Simulation summary

Na substituting for W (11-fold site) in WAl4 (space group Cm) (1 in 6) was studied in PBEsol, where its density of states N(E) averaged over approximately E$_{F}$ ± 0.4 eV equals 0.268 states/eV per atom.

Within LDA, A15 Nb3Al (space group Pm-3n) is found to have a density of states N(E) averaged over approximately E$_{F}$ ± 0.4 eV of 1.315 states/eV per atom.

The Sc$_{\mathrm{Ta}}$ defect in tantalum disilicide (space group P3$_{1}$12) (1 in 9) was studied in r2SCAN, where its density of states N(E) averaged over approximately E$_{F}$ ± 0.4 eV equals 0.256 states/eV per atom.

Within HSE06, the Ca$_{\mathrm{Sr}}$ defect (site 2 of 2) in Sr$_{3}$Fe$_{2}$CoO$_{9}$ (space group P$\bar{3}$m1) (1 in 9) (remark: doubtful: the cells may be in different spin or electronic states, so their differences needn't come from the stated change) is found to have a density of states N(E) averaged over approximately E$_{F}$ ± 0.4 eV of 0.075 states/eV per atom, a spin polarization ratio near the Fermi energy of 98.29 %, a cell spin magnetic moment of 33 μB and a maximum spin magnetic moment on a single atom of 3.604 μB.

Zr$_{6}$CN (space group P$\bar{3}$1c) was studied in r2SCAN-L, where its density of states N(E) averaged over approximately E$_{F}$ ± 0.4 eV equals 0.882 states/eV per atom.

Within BEEF-vdW, the Nb$_{\mathrm{Ta}}$ defect in Ta$_{2}$PdSe$_{6}$ (space group C2/m) (1 in 6) is found to have a density of states N(E) averaged over approximately E$_{F}$ ± 0.4 eV of 0.190 states/eV per atom.

Within HISS, the Sc$_{\mathrm{Ni}}$[0] defect (11-fold site) in YSc$_{3}$Ni$_{4}$ (space group R$\bar{3}$m) (32-atom cell) is found to have a density of states N(E) averaged over approximately E$_{F}$ ± 0.4 eV of 0.519 states/eV per atom.

Within LDA, NiCuAl$_{4}$ (space group P$\bar{3}$m1) is found to have a density of states N(E) averaged over approximately E$_{F}$ ± 0.4 eV of 0.392 states/eV per atom.